DFT results

Task: estimate the optB88-vdW//rev-vdW-DF2 result for an adlayer of acac on Co/Si-terminated CoSi2(110) (1.62 nm² cell, acac: acetylacetonate) (remark: not checked against measurements).
Answer: adlayer formation energy per adsorbate at 0.6 nm⁻², from CH₄(g), H₂O(g) and H₂(g) 3.51 eV, adlayer formation energy per adsorbate at 1.2 nm⁻², from CH₄(g), H₂O(g) and H₂(g) 3.48 eV, adlayer formation energy per adsorbate at 1.9 nm⁻², from CH₄(g), H₂O(g) and H₂(g) 3.55 eV, adlayer formation energy per adsorbate at 2.5 nm⁻², from CH₄(g), H₂O(g) and H₂(g) 3.69 eV, adlayer formation energy per adsorbate at 3.1 nm⁻², from CH₄(g), H₂O(g) and H₂(g) 4.02 eV and adlayer formation energy per adsorbate at 3.7 nm⁻², from CH₄(g), H₂O(g) and H₂(g) 4.28 eV

Task: estimate the RPBE ΔSCF on r²SCAN+rVV10 geometries result for a Zn atom (bonded to 3 Ru of the surface) of the adsorbed product of the step ZnEt* → Zn* + Et* (earlier: ZnEt2 dissociates at its bond to Et) on bare Ru(0001) (coverage 0.99 per nm²) (remark: not checked against measurements; the product may have lower forms).
Answer: core-level Zn 2p3/2 binding-energy shift (relative to Zn bonded to 2 C in gaseous ZnEt2, after adding the adsorbate-free surface's work function) -2.18 eV

Q: What does LAK on r²SCAN geometries give for an In atom (neighbours O at 2.07, 2.08, 2.11, 2.16 and 2.16 Å; nearest metal Zn at 3.03 Å; 4.54 Å from the defect) at interstitial H (charge 0; as H on metal; nearest metals Zn at 1.7 Å, Zn at 1.8 Å, Zn at 2.9 Å, In at 3.1 Å and Zn at 3.2 Å) in amorphous InZnO_x (In/Zn = 1/2) (remark: a learned potential made the glass; the isotropic part lacks core polarization; this form is never the stable one in HSE06)?
A: The ¹¹⁵In isotropic hyperfine coupling constant is -39.3 MHz, the ¹¹⁵In hyperfine interaction along the principal axis of weakest coupling is -36.6 MHz, the principal hyperfine parameter Aii of ¹¹⁵In (second largest in magnitude) is -39.4 MHz and the strongest principal hyperfine coupling to the indium-115 nucleus is -41.8 MHz.

Q: What does r²SCAN give for near-interface oxygen vacancy in a-HfO₂/a-In₂O₃ (5.4 Å into the amorphous HfO2 from interface 1, total charge +1, reaction: H in the O vacancy → the vacancy + H on a nearby anion) (remark: one path at one site in one model; the products have a lower arrangement; not checked against measurements)?
A: The reverse activation energy is 0.34 eV and the reaction energy is 2.05 eV.

Q: What does HSE06 ΔSCF on r²SCAN+rVV10 geometries give for a C atom (bonded to 3 H and N; one of 6 alike) of intact adsorbed ZrCp(NMe2)3 on bare amorphous InGaZnO4 (coverage 0.86 per nm²) (remark: its lab check passed, but had no case like this; one small patch, and a learned potential made the glass; at best metastable, as a reacted form is lower)?
A: The C 1s BE (vs. E_vac of the adsorbate-free surface, one-point calibration to experiment) is 291.09 eV.

Q: What does r²SCAN ΔSCF on r²SCAN+rVV10 geometries give for a surface Mo atom (bonded to 10 Mo, and to N and Si of the adsorbate; 0.1 Å above the adsorbate-free surface's top heavy atom) beside intact adsorbed SiH3(NiPr2) on bare (110)-oriented molybdenum surface (adsorbate coverage of 0.89 per nm²) (remark: its lab check passed, but had no case like this; at best metastable, as a reacted form is lower)?
A: The Mo 3d5/2 core-level binding energy (CLBE, Fermi-level reference, aligned to one measured peak) is 227.84 eV, the EB(Mo 3d5/2) − EB(substrate Mo 3d5/2) is -0.05 eV, the initial-state contribution to the Mo 3d5/2 core-level shift relative to the substrate peak is 0.09 eV and the Mo 3d5/2 XPS shift due to final-state effects, measured from the substrate's own peak is -0.14 eV.

Q: What does r²SCAN+rVV10 give for monoclinic (P21/c) HfO2 with Lu on 18.8% of the cation sites and compensating vacancies on 4.69% of the O sites (stress-free, one quasi-random Hf26Lu6O61 cell) (remark: not checked against measurements; the polar phase is strongly distorted; a more distorted form of the stress-free polar phase is lower)?
A: The relative energy (polar Pca2_1 phase = 0) is -13.2 meV per formula unit.

Task: estimate the transition-state theory on r²SCAN+rVV10 result for the reaction Hf(NMe2)4 → Hf(NMe2)3* + NMe2* (Hf(NMe2)4 = tetrakis(dimethylamido)hafnium) at a full inhibitor layer of pyrrole (bound by pyrrole → C4H4N* + ½ H2; 4.7 per nm²) on W (110), bare (supercell area 1.48 nm², p_gas = 10 Pa) (remark: not checked against measurements; from a constrained structure, not a true saddle; with estimated vibrations).
Answer: base-10 logarithm of the Arrhenius A factor for reaction from the adsorbed precursor state in s⁻¹ at 250 °C 8.2 and log10 of the rate constant from the adsorbed state in s⁻¹ at 250 °C -39.7

Q: What does PBE0-D3(BJ)//ωB97X-D3(BJ) give for gaseous Si(nBu)F2 (name: butyldifluorosilicon) (remark: not checked against measurements)?
A: The ionisation energy (vertical) is 8.50 eV, the adiabatic ionization energy (AIE) is 6.97 eV, the vertical electron affinity is 0.81 eV and the anion vertical detachment energy is 2.08 eV.

Task: estimate the transition-state theory on rev-vdW-DF2//r²SCAN+rVV10 result for the reaction MoF6 → MoF5* + F* at a full inhibitor layer of trimethoxy(propyl)silane (bound by Si(nPr)(OMe)3 + H* → SiC5H13O2* + CH4O; 2.8 per nm²) on amorphous SiO2 with 4.1 OH per nm² (1.45 nm² cell, gas at 10 Pa) (remark: not checked against measurements; an inhibitor lifts off the surface, over an unknown barrier; an unconfirmed saddle; includes a rearrangement of the surface; one patch of a glass that a learned potential made; the slab has a lower form; with estimated vibrations).
Answer: log10 of the rate constant from the adsorbed state in s⁻¹ at 400 °C -0.5

Q: What does r²SCAN give for a freestanding [110]-oriented nanowire, 1.34 nm in diameter, of columbium (Nb) (space group Im-3m) (36 atoms/cell, 300 K, I ∥ wire axis, site-projected within atomic spheres) (remark: magnetic here, unlike the bulk, perhaps spuriously; functionals differ widely on its moments; the k-mesh may miscount a channel)?
A: The relative contribution of under-coordinated atoms to the ballistic conductance is 68.0 %.

Q: What does RPA@PBEsol//r²SCAN+rVV10 give for AlCl₃ on bare beta-Ga₂O₃(010) (non-dissociative adsorption, θ = 0.73 nm⁻²) (remark: not checked against measurements; counts from the monomer, though the vapour can be largely dimers; the surface is metastable, as it has a lower form; at best metastable, as a reacted form is lower in r2SCAN+rVV10)?
A: The E_slab+ads − E_slab − E_ads,free is -3.27 eV.

Task: estimate the TASK on r²SCAN geometries result for Si3Ge (P-4m2) with Ga on 1.04% of the Si sites (3.8×10²⁰ cm⁻³) (ordered alloy, periodic array of neutral dopants, site beside 2 Si and 2 Ge, at the undoped r2SCAN lattice, site symmetry mm2, no spin-orbit coupling) (remark: the same calculation in HSE06 missed its lab check; another form is close in energy, and other methods may prefer it).
Answer: plasma effective mass of holes (undoped host, rigid bands, same carrier density) 0.295 m0 and unscreened plasma energy of the undoped host in the rigid-band approximation at the same hole concentration 1.33 eV

Task: estimate the LAK on r²SCAN geometries result for an In atom (bonded to 6 O; 3.59 Å from the defect) at an O vacancy holding two H (charge +2; as one H on metal and a hydroxyl; the missing O was bonded to 2 In and 2 Zn; nearest metals Zn at 1.8 Å, Zn at 2.3 Å, In at 2.5 Å, In at 2.6 Å and Zn at 2.8 Å) in amorphous InZnO_x (In/Zn = 1/3) (remark: such values missed their lab check, which had only other elements; a learned potential made the glass).
Answer: C_Q(¹¹⁵In) -310 MHz

Q: What does PBEsol on r²SCAN+rVV10 geometries give for V_O point defect at the 180° DW on (010) in o-Hf₀.₅Zr₀.₅O₂ (Pca2_1) (tetragonal pattern preserved, polar layers aligned, layered cation ordering along c, charge state +2, defect at (0.25, 0.75, 0.25) in the nonpolar parent cell, 3-fold coordinated O site, one defect per 53 Å² of wall area) (remark: not checked against measurements; uncorrected for its images' field, which can attract the wall)?
A: The absolute value of the defect energy difference between the two domains is 0.001 eV.

Task: estimate the r²SCAN result for vanadium in an interstitial position in zinc-blende Si₀.₅Ge₀.₅ (space group F-43m) (atomically ordered alloy, minimum-energy site along the migration pathway) (remark: not checked against measurements).
Answer: trace of the relaxation volume tensor for q = +2, EF at the VBM 10.4 Å^3 and relaxation volume (charge state +2, electron reservoir at the CBM) 4.8 Å^3

Task: estimate the PBEsol + spin-orbit coupling + Boltzmann transport result for fcc iridium (100) surface beneath a thin melt-quenched layer of SiO₂ (layer areal density 38 atoms/nm², average of 2 samples, 118 Å² in-plane cell) (remark: the same calculation in r2SCAN missed its lab check; a learned potential made the layer).
Answer: complement of the specularity parameter, 1 - p (0 for specular scattering) 0.722 and resistivity increase due to surface scattering times film thickness, per surface, for thick films 5.55 μΩ cm nm

Q: What does r²SCAN+rVV10 give for the reaction Si-O + HBr → Si-Br + H-O of one molecule with one Si-O bond in porous carbon-doped oxide (SiCOH) with a methyl-to-silicon ratio of 2:3 (Si₂₇C₁₈O₄₅H₅₄ supercell) (transition structure for scission of a representative 1.61 Å bond in a 143° Si–O–Si bridge, target Si bound to 4 O, departing O to 2 Si) (remark: the glass is a bond-switching model; the highest of 2 saddles)?
A: The atoms-in-molecules (AIM) charge on the Si undergoing attack is 3.20 e, the Bader charge q(O) of the leaving atom is -1.51 e, the Bader charge on the Br atom of the molecule is -0.73 e and the AIM charge on the hydrogen atom being transferred is 0.67 e.

Q: What does HSE06 on r²SCAN+rVV10 geometries give for a substrate-free Hf₀.₅Zr₀.₅O₂ film 6 cation layers thick, cut parallel to the (001) plane of the monoclinic P21/c crystal (alternating Hf and Zr planes, 3 H₂O adsorbed per 27 Å² cell on each surface) (remark: not checked against measurements)?
A: The formation energy relative to monoclinic P21/c bulk and gas-phase H₂O at 0 K is -65.4 meV per cation and the E(parent bulk) − E(monoclinic P21/c bulk) is 0.1 meV per cation.

Q: What does LDA give for an R-type WSe₂ homobilayer switching from AbA BcB to AbA CaC stacking by interlayer sliding (-1% equibiaxial strain, bottom-up stacking notation, uppercase anions) (remark: not checked against measurements)?
A: The lattice constant set equal to that of the correspondingly strained monolayer is 3.220 angstrom, the shift in the vacuum electrostatic potential step, Δ(V_above − V_below) is 123.1 mV, the switchable out-of-plane polarization P_2D (half the absolute change in dipole per area) is 0.545 pC/m, the barrier to relative in-plane translation of the layers is 17.64 meV per unit cell, the lateral sliding barrier divided by the in-plane cell area is 1.965 meV Å⁻² and the τ_max for interlayer sliding is 541 MPa.

Q: What does detailed balance with unit sticking on rev-vdW-DF2 give for HF on CsCl-structured RuSi(110), mixed Ru/Si termination (remark: this method missed its lab check on binding energies)?
A: The log10 of the desorption rate constant in s⁻¹ at 200 °C is 11.7, the log10 of the desorption rate constant in s⁻¹ at 300 °C is 11.9 and the log10 of the desorption rate constant in s⁻¹ at 400 °C is 12.0.

Task: estimate the HSE06 ΔSCF on r²SCAN+rVV10 geometries result for a surface Hf atom (bonded to 3 O and 4 F, and to O of the adsorbate; 2.1 Å below the adsorbate-free surface's top heavy atom) beside intact adsorbed MoO2Cl2 on monoclinic HfO₂ (-111) surface after fluorination (18.3 × 10¹⁴ F atoms/cm²) (adsorbate coverage of 0.76 per nm²) (remark: its lab check passed, but had no case like this; the surface is metastable, as it has a lower form; a bond of the surface opens; less sure for a transition metal in a compound).
Answer: EB(Hf 4f7/2) − EB(substrate Hf 4f7/2) 0.95 eV

Task: estimate the transition-state theory with Eckart tunneling on PBE0-D3(BJ)//ωB97X-D3(BJ) result for the gas-phase reaction MoOF4 + Si(OH)(OSiH3)3 → MoO(OSi(OSiH3)3)F3 + HF (second reactant: a molecular model of a lone silanol; surface modeled: silica) (remark: not checked against measurements).
Answer: decadic logarithm of the reaction rate constant in cm³ per molecule per second at 100 °C in the high-pressure limit -17.7, decadic logarithm of the reaction rate constant in cm³ per molecule per second at 200 °C in the high-pressure limit -17.4, decadic logarithm of the reaction rate constant in cm³ per molecule per second at 300 °C in the high-pressure limit -17.3 and decadic logarithm of the reaction rate constant in cm³ per molecule per second at 400 °C in the high-pressure limit -17.1

Q: What does r²SCAN+rVV10 on rev-vdW-DF2 geometries give for an ordered monolayer of the sulfonic acid C8H18O3S (R-SO3H → RSO3* + H*, R = octyl, H* on a surface anion) on TiO₂ (anatase, (101) surface, no adsorbates) (2-molecule cell, 5.17 molecules/nm²) (remark: this kind of calculation missed its lab check; such changes were mostly too negative)?
A: The work function change upon coating (vacuum level shift, no band bending) is -0.81 eV.

Q: What does scalar-relativistic Hartree-Fock give for a free pair of neutral neon and scandium atoms (lowest state found, referenced to the free atoms) (remark: not checked against measurements)?
A: The interaction energy at a separation of 2.6 Å is 0.365 eV, the interaction energy at a separation of 2.8 Å is 0.268 eV, the interaction energy at a separation of 3 Å is 0.194 eV and the interaction energy at a separation of 3.25 Å is 0.126 eV.

Q: What does CCSD(T)//ωB97X-D3(BJ) give for gaseous OsF4 (name: osmium tetrafluoride) (remark: not checked against measurements; a large triples correction; a ground state's spin is unsure)?
A: The ionisation energy (vertical) is 11.66 eV.

Task: estimate the r²SCAN+rVV10 with HSE06 band edges result for interstitial Zn in wurtzite CdS (space group P63mc) (in the growth that favours it most, with chemical potentials relative to the elements of -0.38 eV for Zn) (remark: a lower state may be missing; not checked against measurements).
Answer: energy of formation for net charge +2 with the electron chemical potential at the VBM -1.24 eV and energy of formation for net charge 0 with the electron chemical potential at the VBM 2.43 eV

Task: estimate the PBE0-D3(BJ)/SMD//B3LYP-D4 result for the aqueous cleavage of the Si-O bond of Si(CH(CH3)2)(OH)2-OSiH3 (a cluster model of a low-k film or a silane's monolayer) by HF (3 additional explicit water molecules, 1 M etchant, associative mechanism) (remark: this method missed its lab check; in ωB97M-V/SMD it lies below a neighboring minimum, so is no barrier from that side).
Answer: G(TS2) − G(separated reactants) for H transfer at 25 °C 57.7 kJ/mol

Q: What does rev-vdW-DF2 on r²SCAN+rVV10 geometries give for one Mn atom on a free-standing octahedral (1T) HfSe₂ monolayer missing one Se atom from the upper face and a nearest Se atom from the lower face (remark: the same calculation in r2SCAN+rVV10 missed its lab check; the empty opening is metastable)?
A: The binding energy at the global-minimum site with respect to the free atom, positive if bound is 2.87 eV and the energy relative to an adatom on the pristine sheet at its deepest site is -0.57 eV.

Q: What does r²SCAN give for an In atom (neighbours O at 2.10, 2.11, 2.13, 2.15, 2.26 and 2.29 Å; nearest metal Zn at 2.81 Å; 4.74 Å from the defect) at an O vacancy (charge +1; the missing O was bonded to 1 In, 1 Ga and 2 Zn; nearest metals Zn at 1.9 Å, Zn at 1.9 Å, Ga at 2.0 Å, In at 2.4 Å and In at 3.3 Å) in amorphous In-Ga-Zn oxide (In:Ga:Zn = 2:3:1) (remark: a learned potential made the glass; the structure isn't a minimum in HSE06; this form is never the stable one in HSE06)?
A: The Ns↑ − Ns↓ in the atom's PAW sphere is 0.002 electrons, the p-projected spin density integrated over the atomic PAW sphere is 0.001 electrons and the spin-up minus spin-down d occupation in the atom's PAW sphere is 0.001 electrons.

Task: estimate the RPBE at r²SCAN's lattice result for the F–O complex (Fᵢ–Oᵢ) in elemental silicon-I (charge -1, Cs symmetry, local vibrational mode: the 2nd highest of 2).
Answer: harmonic vibrational frequency (64-site supercell, single k-point) 639 cm-1

Q: What does B2GP-PLYP-D3(BJ)//ωB97X-D3(BJ) give for the gas-phase dissociative ionization e⁻ + AlMe3(PH3) → AlMe3⁺ + PH3 + 2 e⁻ (remark: not checked against measurements)?
A: The thermochemical reaction threshold ΔE(0 K) is 9.29 eV.